Ba$_{3}$HfSnO$_{7}$ (#107) | DFT (r2SCAN) | computed band gap E$_{g}$: 3.59 eV
Cu$_{3}$Ga (#225) | OFR2 | computed band gap E$_{g}$: 0.00 eV
WSeTe (#164), C2/m ordering, 10% unlike pairs | rev-vdW-DF2 | computed band gap E$_{g}$: 0.62 eV
RePtS3Se (P3m1) | hybrid DFT (HSE06) | computed band gap E$_{g}$: 0.00 eV
Sb$_{5}$Ga$_{3}$N$_{4}$As$_{4}$ (#160) | DFT (PBEsol) | computed band gap E$_{g}$: 0.00 eV
W$_{3}$S$_{5}$Se (#156) | TASK | computed band gap E$_{g}$: 0.89 eV
Y$_{2}$ScInP$_{4}$ (#119) | GAM | computed band gap E$_{g}$: 0.00 eV
CrPdP (#189), 120° spin configuration | rVV10 | computed band gap E$_{g}$: 0.00 eV
Ca$_{2}$VInAl$_{2}$S$_{8}$ (#111) | PBEsol+DMFT | computed band gap E$_{g}$: 0.79 eV
C$_{4}$H$_{8}$CuN$_{2}$O$_{4}$ (#14), external pressure of 2 GPa | r²SCAN+rVV10 | computed band gap E$_{g}$: 1.65 eV
SrSnZnSb$_{2}$ (#36) | hybrid DFT (HSE06) | computed band gap E$_{g}$: 0.00 eV
Ga4Al4TeSe7 (P3m1), +1.5% biaxial strain in the (0001) plane, other dimensions held | TASK | computed band gap E$_{g}$: 1.81 eV